{"formula": "*CH2C(O)CHCHC(CC)CC → *CH2C(O)CHCC(CC)CC + *H over Ru(10-11)", "xc": "RPBE//rev-vdW-DF2", "remark": "not checked against measurements", "energy of reaction with all species adsorbed separately [eV]": 0.25}
{"formula": "Si-doped, O-deficient polar orthorhombic Pca2_1 Hf0.5Zr0.5O2 with Si on 3.12% of cation sites and uncompensated vacancies on 1.56% of O sites", "case": "zero stress, single Zr16Hf15SiO63 SQS, single domain, axis 1 ∥ long axis, axis 3 ∥ P (fluorite reference)", "xc": "HSE06", "remark": "not checked against measurements", "e33 [C/m2]": -1.12, "e31 [C/m2]": -1.87, "e32 [C/m2]": -1.57, "e15 [C/m2]": -0.30, "e24 [C/m2]": 0.58}